PBEsol on r2SCAN+rVV10 geometries gives a slab model of the monoclinic HfO2 (111) surface (P21/c, free-standing, 5 cation layers) (NH-for-O exchange at a coverage of 4 per 49 Å² on each surface) (remark: not checked against measurements; sensitive to the arrangement of H) a magnitude of the difference between its faces' vacuum levels of 0.00 eV.